{"compound": "fluorinated β-Ga₂O₃(010) with 11.6 F/nm²", "system": "top Ga atom (originally bonded to 3 F and 2 O) carrying 3 hfac (the surface has 3 F fewer), surface unit cell of 1.37 nm²", "method": "r2SCAN+rVV10", "remark": "a state may be metastable; crowded by its periodic images; the surface is metastable, as it has a lower form", "q_Bader(Ga) [e]": 2.03, "total net charge on the ligands (Bader) [e]": -2.00, "displacement of the Ga atom toward the vacuum [angstrom]": 1.59, "shortest gallium–surface bond length [angstrom]": 1.79, "remaining back-bond count of the Ga atom to the surface": 1}
{"compound": "F atom loss from gaseous WSF₄ to form WSF₃", "method": "CCSD(T)//ωB97X-D3(BJ)", "remark": "not checked against measurements", "BDE(0 K) [eV]": 5.40}
{"compound": "shorted PbTiO₃ FeCAP (P4mm phase, (001) orientation) with RuO₂-terminated SrRuO₃(001) on both sides", "system": "17 cation planes thick, ending in PbO, cubic perovskite SrRuO3 strained to fit the film, abrupt single-domain model, with Ba in place of all the outermost cations at its top interface, polarized toward the top interface", "method": "PBEsol on r2SCAN+rVV10 geometries", "remark": "not checked against measurements; carriers spilled into the film in r2SCAN+rVV10, so barriers and fields reflect a pinned band edge, not the interface", "out-of-plane electric field in the film (negative when opposite to the polarization) [MV/cm]": -3.6}
{"compound": "pristine Ir(111)", "system": "C atom (bonded to H, 2 C and Ru, and to Ir of the surface) of intact adsorbed Ru(EtCp)2, adsorption density 0.98 nm⁻²", "method": "RPBE ΔSCF on r2SCAN+rVV10 geometries", "remark": "its lab check passed, but had no case like this; partly dissociated, with a bond stretched by over 18%; at best metastable, as a reacted form is lower", "C 1s BE (vs. EF, one-point calibration to experiment) [eV]": 285.08}
{"compound": "gas-phase reaction Cu(dmae)2 → Cu(dmae) + dmae", "system": "dmae: 2-dimethylaminoethoxo", "method": "r2SCAN-D4//PBE0-D3(BJ)", "remark": "not checked against measurements", "BDE_298 [kJ mol⁻¹]": 359.2}
{"compound": "the gas-phase addition RuOF4 + CH3OH → Ru(CH3O)(OH)F4", "method": "r2SCAN-D4//ωB97X-D3(BJ)", "remark": "not checked against measurements; spin-contaminated", "Δ‡H at 298 K (triplet PES, referenced to separated reactants) [kJ mol⁻¹]": 48.3}
{"compound": "single zinc adatom on suspended monolayer HfS₂ (1T polytype) without defects", "method": "rev-vdW-DF2 on r2SCAN+rVV10 geometries", "remark": "the same calculation in r2SCAN+rVV10 missed its lab check; may not be converged", "energy at the top of the pass-through barrier, relative to the atom far from the sheet [eV]": 3.27}
{"compound": "zinc-blende gallium monophosphide", "space_group": "F4̄3m", "system": "point defect Sb_Ga, defects of charge +2, ignoring scattering from mobile carriers", "method": "PBEsol (partly with r2SCAN force constants) + T-matrix and Boltzmann transport", "remark": "the same calculation in r2SCAN missed its lab check on dopants that give free carriers; the defect's scattering is probably a little low", "defect concentration for a 10% reduction in lattice thermal conductivity at 300 K [cm^-3]": 9e+18, "defect concentration for a 50% reduction in lattice thermal conductivity at 300 K [cm^-3]": 1.4e+20}
{"compound": "clean TiN(100)", "system": "reaction [C4H7O]* + HfCl4 → Cl* + [C4H7O]HfCl3* at a full inhibitor layer of butanal (bound by butanal → C4H7O* + ½ H2; 5.6 per nm²), less one molecule per cell,, 1.78 nm² surface unit cell", "method": "r2SCAN+rVV10", "remark": "not checked against measurements; in the adsorbed product the ligand only bridges to the surface", "reaction energy with the products still adsorbed, referenced to the separated reactants [eV]": -2.02}
{"compound": "baddeleyite-type hafnium(IV) oxide", "system": "point defect Cr_Hf, charge +2, spin 1, about C1 symmetry, nucleus: Cr with 6 O at 1.65 to 2.18 Å, part of the defect and with the most spin", "method": "PBEsol on HSE06 geometries", "remark": "not checked against measurements; a lower, rearranged state exists; not a gapped ground state in this method; the sign means little, as η is near 1", "⁵³Cr quadrupolar coupling constant CQ [MHz]": 11.3}
{"compound": "the gas-phase reaction SnMe(NMe2)3 + HF → SnF(NMe2)3 + CH4", "method": "transition-state theory on r2SCAN-D4//PBE0-D3(BJ)", "remark": "not checked against measurements; the barrier from the reactants' complex may be much higher", "log10(k′/s⁻¹), with k′ the pseudo-first-order rate constant at 100 Pa co-reactant and 200 °C": -4.9, "log10(k′/s⁻¹), with k′ the pseudo-first-order rate constant at 100 Pa co-reactant and 300 °C": -3.6, "log10(k′/s⁻¹), with k′ the pseudo-first-order rate constant at 100 Pa co-reactant and 400 °C": -2.7}
{"compound": "B interstitial inside the layer of free-standing monolayer 2H-WSe₂", "method": "dielectric-dependent range-separated hybrid r2SCAN", "remark": "the same atoms are lower as another defect; such values missed their lab check", "ε(+/0) − Ev [eV]": 0.95, "donor ionization energy (+/0) [eV]": 1.62, "ε(+1/0) − E_vac [eV]": -4.81, "acceptor ionization energy (0/-) [eV]": 1.57, "Ec − ε(0/-) [eV]": 1.01, "ε(0/-1) − E_vac [eV]": -4.20}
{"compound": "the gas-phase dissociative ionization e⁻ + SnH3(SH) → SnH3 + SH⁺ + 2 e⁻", "method": "B2GP-PLYP-D3(BJ)//ωB97X-D3(BJ)", "remark": "not checked against measurements", "0 K thermochemical threshold energy [eV]": 13.38}
{"compound": "gas-phase dissociative ionization e⁻ + GaF3(py) → GaF3 + pyridine⁺ + 2 e⁻", "system": "py: pyridine", "method": "r2SCAN-D4//ωB97X-D3(BJ)", "remark": "not checked against measurements", "0 K thermochemical threshold energy [eV]": 10.60}
{"compound": "isolated neutral Br–Re diatomic system", "system": "lowest-energy electronic solution found", "method": "scalar-relativistic r2SCAN", "excitation energy from the lowest to the next electron configuration found at 0.45 Å [eV]": 0.59, "excitation energy from the lowest to the next electron configuration found at 0.5 Å [eV]": 1, "excitation energy from the lowest to the next electron configuration found at 0.6 Å [eV]": 0.91, "excitation energy from the lowest to the next electron configuration found at 0.7 Å [eV]": 0.88, "excitation energy from the lowest to the next electron configuration found at 0.8 Å [eV]": 0.84, "excitation energy from the lowest to the next electron configuration found at 0.9 Å [eV]": 0.82}
{"compound": "P42/nmc-phase HfO₂ with 12.5% La and 6.25% Ti cation substitution, compensated by vacancies on 3.12% of the O sites", "system": "fully relaxed Hf₂₆La₄Ti₂O₆₂ supercell, one special quasi-random structure", "method": "HSE06", "remark": "not checked against measurements; the tetragonal cell is distorted, and is tetragonal only on average", "minimum pseudocubic lattice parameter [angstrom]": 5.155, "median of the three pseudocubic lattice parameters [angstrom]": 5.157, "longest edge of the pseudocubic cell [angstrom]": 5.184}
{"compound": "amorphous SiO₂ network averaging 1/6 OH group per Si atom (model stoichiometry Si₃₆O₇₅H₆)", "system": "reaction Si-O + H2O → Si-OH + H-O of one molecule with one Si-O bond, for one representative 1.62 Å Si–O bond, attacked Si coordinated by 4 O, leaving O by 2 Si, Si–O–Si angle 131°", "method": "PBE0-D3(BJ) on r2SCAN+rVV10 geometries", "remark": "the same calculation in r2SCAN+rVV10 missed its lab check on reaction energies; the glass is a bond-switching model", "overall reaction energy from the free gas molecule and guest-free glass to the product (negative if downhill) [eV]": 0.54}
{"compound": "conversion of 2 RuCl₄ and 14 SiH₂I₂ gas molecules into one formula unit of solid Ru₂Si₃ plus 7 SiI₄, 4 SiCl₂ and 14 H₂ in the gas phase", "method": "CCSD(T) with measured sublimation enthalpies and rev-vdW-DF2's formation energy of the solid", "298 K reaction enthalpy [eV]": -9.63}
{"compound": "gas-phase ligand exchange Pt(acac)2 + Al(CH3)3 → Pt(acac)(CH3) + Al(acac)(CH3)2", "system": "acac: acetylacetonate", "method": "r2SCAN-D4//ωB97X-D3(BJ)", "remark": "not checked against measurements", "ΔHr(T = 298 K) [kJ mol⁻¹]": -47.2}
{"compound": "transition state for CH₃CH₂OH + Si(OCH₃)(OSiH₃)₃ → CH₃OH + Si(OSiH₃)₃(OCH₂CH₃) in the gas phase", "system": "singlet path; second reactant: a molecular model of a methoxy group; surface modeled: silica", "method": "ωB97X-D3(BJ)", "magnitude of the imaginary vibrational frequency [cm^-1]": 843, "sum of Hirshfeld charges on the atoms of the first reactant [e]": 0.22}
{"compound": "amorphous In-Zn oxide (In:Zn = 1:1)", "system": "O atom (bonded to 3 In and 1 Zn; 2.76 Å from the defect) at an O vacancy holding two H (charge +2; as one H on metal and a hydroxyl; the missing O was bonded to 4 In; nearest metals In at 2.0 Å, In at 2.1 Å, In at 2.4 Å, In at 2.6 Å and In at 3.5 Å)", "method": "r²SCAN", "remark": "not checked against measurements; a learned potential made the glass; without the cell's charged background, about 0.2 eV higher per unit of positive charge; with the core hole its sign may differ", "O 1s XPS binding energy shift (initial-state approximation) referenced to the mean of all O sites in the defect-free film [eV]": 0.03, "ΔEB(O 1s, initial state) with respect to the same site in the defect-free cell [eV]": 0.30}
{"compound": "Si₄O₅N₂/Si(001) interface with a nearby oxygen vacancy", "system": "0.3 Å into the amorphous Si4O5N2 from interface 1, total charge 0, reaction: Si-Si + H2O → Si-OH + H-Si", "method": "HSE06", "remark": "one path at one site in one model; an end point may not be fully relaxed; the path dips below its start; the path dips below its end; not checked against measurements", "reaction energy, ΔE [eV]": -0.33}
{"compound": "gaseous Al(EtCp)", "system": "10 Pa partial pressure, N₂ buffer gas at 100 Pa", "method": "unimolecular rate theory on ωB97M(2)//PBE0-D3(BJ)", "remark": "the same calculation in ωB97M-V missed its lab check on main-group rates", "upper-limit log10 k_tot (k_tot in s⁻¹), single-step unimolecular dissociation, all channels, 100 °C": -23.1, "upper-limit log10 k_tot (k_tot in s⁻¹), single-step unimolecular dissociation, all channels, 200 °C": -14.4, "upper-limit log10 k_tot (k_tot in s⁻¹), single-step unimolecular dissociation, all channels, 300 °C": -8.7, "upper-limit log10 k_tot (k_tot in s⁻¹), single-step unimolecular dissociation, all channels, 400 °C": -4.7, "temperature for an upper-limit total one-step unimolecular decomposition rate of 0.01 s⁻¹ [°C]": 505}
{"compound": "amorphous SiO₂ with a surface OH concentration of 4.1 per nm²", "system": "reaction (O)2HfCl2* + H2O → (O)2HfCl(OH)* + HCl (co-reactant's ligand exchange; following O-H* + HfCl4 → O-HfCl3* + HCl and then O-H* + O-HfCl3* → (O)2HfCl2* + HCl; the grafted Hf is bonded to two O and one OH of the surface), surface cell area 1.45 nm²", "method": "r2SCAN+rVV10", "remark": "one patch of a glass that a learned potential made", "change in zero-point energy on adsorption, before reaction [eV]": 0.10, "zero-point vibrational contribution to the energy of reaction, from isolated reactants to isolated products [eV]": -0.07}
{"compound": "ZnInGaO4", "space_group": "R3m", "system": "Y on Zn's site, ordered model, charge +1", "method": "r²SCAN", "Y off-site displacement Δr [angstrom]": 0.01}
{"compound": "gaseous SnH3(NMe2)", "system": "name: (dimethylamido)trihydridotin", "method": "ωB97M-V//ωB97X-D3(BJ)", "remark": "not checked against measurements; the ion is at best metastable", "AEA [eV]": -0.21, "vertical electron detachment energy of the anion [eV]": 1.26}
{"compound": "the gas-phase reaction SiCl3OCH(CH2N(CH3)2)(CH3) → CH3N(CH3)CH2C(CH3)O + SiHCl3", "method": "PBE0-D3(BJ)", "magnitude of the imaginary vibrational wavenumber at the saddle point [cm^-1]": 391, "TS C···H distance (bond cleavage) [angstrom]": 1.807, "TS Si···O distance (bond cleavage) [angstrom]": 1.992, "d(Si–H) at the transition state for the incipient bond [angstrom]": 1.566}
{"compound": "B2 nickel monoaluminide", "system": "point defect Cr_Ni", "method": "r²SCAN", "remark": "not checked against measurements", "relaxation volume [Å³]": 5.6, "local moment of the impurity atom [μ_B]": 3.0, "defect-induced magnetic moment change ΔM [μ_B]": 3.9, "slope of the defect formation energy versus biaxial strain in the (001) plane (tensile positive) [meV/%]": -44, "slope of defect formation energy vs. axial tensile strain, uniaxial stress in the [100] direction [meV/%]": -14}
{"compound": "bare C54 TiSi₂(001) surface", "system": "reaction MoO2Cl2 → MoO2Cl* + Cl* at a full inhibitor layer of trimethoxy(propyl)silane (bound by Si(nPr)(OMe)3 → SiC5H13O2* + CH3O*; 1.3 per nm²), less one molecule per cell,, 1.57 nm² surface unit cell", "method": "optB88-vdW//r2SCAN+rVV10", "remark": "not checked against measurements; other bonds change too; the inhibitors move aside, over an unknown barrier; the slab has a lower form", "reaction energy with the products still adsorbed, referenced to the separated reactants [eV]": -6.00}
{"compound": "GaN(0001), with OH on three in four of the top Ga atoms and H2O on the rest", "system": "reaction O-H* + HfCl4 → O-HfCl3* + HCl (first ligand exchange), surface cell area 1.05 nm²", "method": "ωB97M-V//r2SCAN+rVV10", "remark": "not checked against measurements; other bonds change too; the polar slab has an unscreened field", "E_ads of the unreacted molecule (negative = bound) [eV]": -2.40, "E_rxn (separated products vs. separated reactants) [eV]": -1.61, "pre-desorption reaction energy, from separated reactants to adsorbed products [eV]": -1.91, "energy required to desorb the gaseous product [eV]": 0.30}
{"compound": "asymmetric (3̄ 1 7)/(0 0 1̄) interface between MnP-type NiSi grains misoriented by 59°", "method": "r²SCAN", "remark": "not checked against measurements; a lower structure may exist", "EGB [J/m^2]": 1.2}
{"compound": "fluorinated bixbyite In₂O₃(111) with 3.4 F/nm²", "system": "reaction In(CH3)2* + F* + Al(CH3)3(g) → In(CH3)3* + AlF(CH3)2(g) at a top In atom (originally bonded to 3 O and 3 F), surface unit cell of 1.78 nm²", "method": "rev-vdW-DF2//r2SCAN+rVV10", "remark": "not checked against measurements; a state may be metastable", "reaction energy of the ligand's uptake [eV]": 0.00}